PW91 gives the (010) surface of SnGe2STe2 (Cm) (8.4 Å film) a CBM depth below vacuum of 4.00 eV. RPBE gives a (112̄0) slab of ordered Cd₀.₅Zn₀.₅Te (R3m) (t_film = 6.6 Å) a CBM depth below vacuum of 3.33 eV. DFT-PBE predicts that a (100) slab of ordered Mg₀.₅Zn₀.₅O (Pmn2₁) (t_film = 5.0 Å) has a CBM depth below vacuum of 3.48 eV. DFT-r2SCAN predicts that a film, in (110) orientation, of CuZnO₂ (~8 Å thick ({110} of the parent tetragonal lattice)) has a CBM depth below vacuum of 4.64 eV. DFT-PBEsol gives a (010) slab of ordered Al₀.₅Ga₀.₅P₀.₅As₀.₅ (Pmc2₁) (t_film = 13.6 Å) a CBM depth below vacuum of 4.21 eV. HSE06@PBE gives a (001) slab of cotunnite lead fluoride (t_film = 15.7 Å) a CBM depth below vacuum of 1.93 eV. HSE06@PBE gives a sheet of α-HgI2 (P42/nmc) (2 layers) a CBM depth below vacuum of 4.17 eV. DFT (LDA) predicts that a (100) slab of o-hafnium oxide (Pca2₁) (t_film = 7.9 Å) has a CBM depth below vacuum of 3.57 eV. Measurements on HfO2 (phase not stated) find an electron affinity of 2.5 eV. DFT-PBEsol gives a (112̄0) slab of Ga₂AlP₂Sb (P3m1) (t_film = 6.0 Å) a CBM depth below vacuum of 4.95 eV. rev-vdW-DF2 predicts that a sheet of W2S3Se (P2/m) (2 layers) has a CBM depth below vacuum of 3.87 eV. DFT-PBE predicts that a (101̄0) slab of hexagonal lithium zinc antimonide (t_film = 11.6 Å) has a CBM depth below vacuum of 3.95 eV. DFT-PBE predicts that a (0001) slab of hexagonal lanthanum oxide (P3̄m1) (t_film = 12.4 Å) has a CBM depth below vacuum of 1.51 eV. When La2O3 (P-3m1) is measured, the electron affinity is 1.9 eV. HSE06@PBE gives a (11-20) film of In2GaAs3 (about 11 Å thick ({110} on the underlying cubic axes), with P for the outermost As) a CBM depth below vacuum of 4.19 eV. rev-vdW-DF2 predicts that a two-dimensional structure of GeBi₂Te₄ (R3̄m) (1-layer) has a CBM depth below vacuum of 4.38 eV. TPSS predicts that a two-dimensional structure of ordered PtS₀.₅Se₁.₅ (remark: doubtful) has a CBM depth below vacuum of 4.50 eV. DFT-PBE predicts that a (010) slab of orthorhombic cadmium stannate (t_film = 14.9 Å) has a CBM depth below vacuum of 5.25 eV. DFT-PBE gives a (0001) slab of 4H-germanium (13.4-Å-thick slab passivated with hydrogen) a CBM depth below vacuum of 4.26 eV. DFT (LDA) gives a neutral S vacancy in a sheet of Ge2SSe (36-atom cell) (remark: doubtful) a CBM depth below vacuum of 4.03 eV. r2SCAN+rVV10 gives a two-dimensional structure of ordered W₀.₅Mo₀.₅S₂ (C2/m) (1-layer) a CBM depth below vacuum of 4.10 eV. HSE06@PBE predicts that a (101̄0) slab of wurtzite aluminum nitride (t_film = 21.4 Å) has a CBM depth below vacuum of 2.45 eV. Measurements on AlN (P63mc) find an electron affinity of 1.9 eV. optB88-vdW predicts that a two-dimensional structure of ZrSnN₂Cl₂ (C2/m) (1-layer) has a CBM depth below vacuum of 6.17 eV. HSE06@PBE gives a two-dimensional structure of arsenic triselenide a CBM depth below vacuum of 3.48 eV. LAK predicts that a (112̄0) slab of ordered AlAs₀.₅Sb₀.₅ (R3m) (t_film = 4.2 Å) has a CBM depth below vacuum of 3.53 eV. PBE+D3(BJ) gives the (11-20) surface of CdZn2Se3 (P3m1) (8.3 Å film) a CBM depth below vacuum of 4.14 eV. DFT (LDA) gives a two-dimensional structure of Janus PtSSe (P3m1) (1-layer) (remark: doubtful) a CBM depth below vacuum of 5.10 eV. HSE06@PBE predicts that a sheet of InGaS2 (P-3m1) (3 layers) (remark: doubtful) has a CBM depth below vacuum of 4.27 eV. r2SCAN+D3(BJ) predicts that a sheet of SnHgSe2 (Cm) (4 layers) (remark: doubtful) has a CBM depth below vacuum of 4.85 eV. DFT (LDA) predicts that a two-dimensional structure of ordered WS₀.₅Se₁.₅ (P2₁/m) (2 ML) has a CBM depth below vacuum of 4.24 eV. DFT-PBEsol gives a (112̄0) slab of yttrium orthoaluminate (R3̄c) (t_film = 5.3 Å) a CBM depth below vacuum of 2.35 eV. DFT-PBEsol gives the (100) surface of InGa2P3 (I-4m2) (7.9 Å film) a CBM depth below vacuum of 4.18 eV. HSE06@PBE predicts that a (101̄0) slab of Mg₃Cd₃S₃Te₂Se (P31m) (t_film = 19.5 Å) has a CBM depth below vacuum of 4.15 eV. DFT-PBE gives the (001) surface of TiO2 (Pnma) (13.6 Å film) a CBM depth below vacuum of 4.14 eV. When TiO2 (phase not stated) is measured, the electron affinity is 3.9 eV.